Formula; Symmetry; System; Method; Remark; Result
ZnIn2; Fm-3m; neutral Zn-on-In antisite, 24-atom cell; PBEsol; doubtful; density of states within about 0.4 eV of the Fermi level 0.344 states/eV per atom
intermetallic InSnBi; I4mm; (100) slab, 5.4 Å thick film; PET-OMat-S (machine-learned potential); -; surface energy 0.27 J/m²